Calculated properties

We ran PET-OMat-S (machine-learned potential) on Li3CuI4 in Amm2 (remark: without LO-TO splitting) and found that its ω<sub>max</sub>(Γ) is 324 cm^-1.
We ran MACE-MPA-0 (machine-learned potential) on CrFe<sub>2</sub>Co in I-4m2 (remark: without LO-TO splitting) and found that its ω<sub>max</sub>(Γ) is 195 cm^-1.
When Lu<sub>4</sub>ScCd<sub>5</sub> in P4/mmm is calculated with PET-OMat-S (machine-learned potential) (remark: without LO-TO splitting), the ω<sub>max</sub>(Γ) is 173 cm^-1.
When SnSeHBr in R3m is calculated with vdW-DF2 (remark: without LO-TO splitting), the ω<sub>max</sub>(Γ) is 660 cm^-1.
We ran BEEF-vdW on Au<sub>2</sub>NiSn in P4/nmm (remark: without LO-TO splitting) and found that its ω<sub>max</sub>(Γ) is 179 cm^-1.
We ran PBEsol on AgCu<sub>2</sub>PSe<sub>4</sub> in P-42m (remark: without LO-TO splitting) and found that its ω<sub>max</sub>(Γ) is 409 cm^-1.
When Rh2NiCuAl4 in Amm2 is calculated with PBEsol (remark: without LO-TO splitting), the ω<sub>max</sub>(Γ) is 374 cm^-1.
We ran PBEsol on Na<sub>2</sub>HfTaO<sub>6</sub> in P4/mmm (remark: without LO-TO splitting) and found that its ω<sub>max</sub>(Γ) is 855 cm^-1.
When CoAl4Ni2Cu in P4mm is calculated with PBEsol (remark: without LO-TO splitting), the ω<sub>max</sub>(Γ) is 389 cm^-1.
We ran EAM (force field) on NiAg<sub>3</sub> in P4/nmm (remark: without LO-TO splitting) and found that its ω<sub>max</sub>(Γ) is 232 cm^-1.
We ran HSE06 on Hf<sub>2</sub>CBi in P6<sub>3</sub>/mmc (remark: without LO-TO splitting) and found that its ω<sub>max</sub>(Γ) is 578 cm^-1.
We ran PBEsol on Nb<sub>4</sub>Al<sub>3</sub>Mo<sub>2</sub> in P-3m1 (remark: without LO-TO splitting) and found that its ω<sub>max</sub>(Γ) is 329 cm^-1.